Within RPBE//r²SCAN+rVV10, the etch step (*O)2SiF2 + H2O(g) → (*O)SiF2(OH) + *OH (H2O breaking the Si-O back bond) on α-quartz SiO2(0001) with 9.7 geminal silanols per nm² (1.44 nm² cell) (remark: r2SCAN+rVV10 missed its lab check on barriers) is found to have an energy barrier from the adsorbed state of 1.70 eV, an energy of the transition state relative to the isolated reactants of 1.34 eV and a backward reaction barrier of 1.10 eV.
The etch step (*Si)SiF3 + HCl(g) → *SiH + SiClF3(g) (HCl breaking the last Si-Si back bond; once the site has reacted with 2 HF) on Si(111) with a full layer of H, one on each top Si atom (1.15 nm² cell) was studied in RPBE//r²SCAN+rVV10 (remark: r2SCAN+rVV10 missed its lab check on barriers; a higher saddle may lie on the way; other bonds change too), where its energy barrier from the adsorbed state equals 2.02 eV, its energy of the transition state relative to the isolated reactants equals 2.03 eV and its ETS − E_products(ads) equals 2.72 eV.